G0W0@ωB97X-D3(BJ)//ωB97X-D3(BJ) run on gaseous Pt(C2Me2)(CO)2, name: (2-butyne)dicarbonylplatinum (remark: not checked against measurements) finished: binding energy of occupied level 1, counted from the highest, with levels of like energy grouped = 8.4 eV, binding energy of occupied level 2, counted from the highest, with levels of like energy grouped = 9.2 eV, binding energy of occupied level 3, counted from the highest, with levels of like energy grouped = 9.2 eV, binding energy of occupied level 4, counted from the highest, with levels of like energy grouped = 9.6 eV, binding energy of occupied level 5, counted from the highest, with levels of like energy grouped = 10.2 eV, binding energy of occupied level 6, counted from the highest, with levels of like energy grouped = 11.3 eV